Q: What does ωB97M-V/SMD//B3LYP-D4 give for the second transition state in the aqueous cleavage of the Ga-N bond of [Ga(OH)3-NH2]⁻ (a cluster model of GaN in an alkali) by HCl (3 further explicit waters, etchant at 1 mol/L, its parts already together, a path on which the metal first binds the new group; at this point: Ga-N breaks)?
A: The Ga-N Wiberg bond order (bond to the leaving group) is 0.14, the intrinsic atomic orbital charge on the central Ga is 1.16 e and the intrinsic atomic orbital charge on the leaving N is -0.83 e.

Q: What does ωB97M-V/SMD//B3LYP-D4 give for the first transition state in the aqueous cleavage of the Ga-N bond of [Ga(OH)3-NH2]⁻ (a cluster model of GaN in an alkali) by H3PO4 (3 further explicit waters, etchant at 1 mol/L, a path on which the metal first binds the new group; at this point: Ga-O forms)?
A: The Ga-N Wiberg bond order (bond to the leaving group) is 0.44, the intrinsic atomic orbital charge on the central Ga is 1.32 e, the intrinsic atomic orbital charge on the leaving N is -0.78 e and the Ga-O Wiberg bond order (forming bond) is 0.15.

Q: What does ωB97M-V/SMD//B3LYP-D4 give for the GaN cluster model Ga(OH)2(H2O)-NHGa(OH)2(H2O) in the intermediate state of its Ga–N bond-breaking reaction with H2PO4⁻ in water (3 further explicit waters, etchant at 1 mol/L, a path on which the metal first binds the new group; at this point: with the bond whole and a new group other than water on the metal)?
A: The Ga-N Wiberg bond order (bond to the leaving group) is 0.51, the intrinsic atomic orbital charge on the central Ga is 1.34 e and the intrinsic atomic orbital charge on the leaving N is -0.96 e.

Q: What does ωB97M-V/SMD//B3LYP-D4 give for the intermediate in the aqueous cleavage of the Ga-N bond of GaCl2(H2O)-NH2 (a cluster model of GaN) by H3PO4 (3 further explicit waters, etchant at 1 mol/L, a path on which the metal first binds the new group; at this point: with the bond whole and a new group other than water on the metal)?
A: The Ga-N Wiberg bond order (bond to the leaving group) is 0.52, the intrinsic atomic orbital charge on the central Ga is 1.06 e and the intrinsic atomic orbital charge on the leaving N is -0.79 e.

Q: What does ωB97M-V/SMD//B3LYP-D4 give for the first transition state in the aqueous cleavage of the Ga-N bond of GaCl2(H2O)-NH2 (a cluster model of GaN) by HF (3 further explicit waters, etchant at 1 mol/L, a path on which the metal first binds the new group; at this point: Ga-F forms and H transfer)?
A: The Ga-N Wiberg bond order (bond to the leaving group) is 0.47, the intrinsic atomic orbital charge on the central Ga is 1.05 e, the intrinsic atomic orbital charge on the leaving N is -0.78 e and the Ga-F Wiberg bond order (forming bond) is 0.23.

Task: estimate the ωB97M-V/SMD//B3LYP-D4 result for the first transition state in the aqueous cleavage of the Ga-N bond of [Ga(OH)3-NH2]⁻ (a cluster model of GaN in an alkali) by F⁻ (3 further explicit waters, etchant at 1 mol/L, a path on which the metal first binds the new group; at this point: Ga-F forms) (remark: continuum solvation is poor at so high a charge).
Answer: Ga-N Wiberg bond order (bond to the leaving group) 0.48, intrinsic atomic orbital charge on the central Ga 1.31 e, intrinsic atomic orbital charge on the leaving N -0.81 e and Ga-F Wiberg bond order (forming bond) 0.13

Q: What does ωB97M-V/SMD//B3LYP-D4 give for the intermediate that forms as HBr cleaves the Ga–N bond of an aqueous Ga(OH)2(H2O)-NHGa(OH)2(H2O) cluster representing GaN (3 further explicit waters, etchant at 1 mol/L, its parts already together, a path on which the metal first binds the new group; at this point: with the bond whole and a new group other than water on the metal)?
A: The Ga-N Wiberg bond order (bond to the leaving group) is 0.55, the intrinsic atomic orbital charge on the central Ga is 1.16 e, the intrinsic atomic orbital charge on the leaving N is -0.95 e and the Ga-Br Wiberg bond order (new bond) is 0.86.

Q: What does ωB97M-V/SMD//B3LYP-D4 give for the intermediate in the aqueous oxidation of the Ga-N bond of Ga(OH)2(H2O)-NH2 (a cluster model of GaN) by H2O2 (3 further explicit waters, etchant at 1 mol/L, multistep oxidation; at this point: with the bond whole and a new group other than water on the metal)?
A: The Ga-N Wiberg bond order (bond to the leaving group) is 0.50, the intrinsic atomic orbital charge on the central Ga is 1.38 e and the intrinsic atomic orbital charge on the leaving N is -0.79 e.